First-principles data

DFT-HSE06 predicts that LiBiO$_{2}$ (space group Iba2, orthorhombic) has a theoretical least direct gap of 3.49 eV.
DFT-HSE06 predicts that CuAu-ordered In$_{0.5}$Al$_{0.5}$As (space group P$\bar{4}$m2, tetragonal) has a magnetic moment of 0.0 μB per atom.